According to r2SCAN0, triclinic C10H12N2O8Se2 (space group P-1) (in the C10H12N2O8S2 lattice) has a theoretical energy band gap of 6.12 eV.
According to optB88-vdW, monoclinic silver tetrachloroaurate (space group C2/m) (+1.5% axial strain in the [001] direction) has a theoretical energy band gap of 0.70 eV.
According to r2SCAN+D3(BJ), orthorhombic CFN (space group Pmmn) has a theoretical energy band gap of 6.11 eV.
At the r²SCAN level, rhombohedral HgB2GeO6 (space group R-3) ((11-20) biaxial strain, ε∥ = -2.25%, ε⊥ = 0) shows a theoretical energy band gap of 2.98 eV.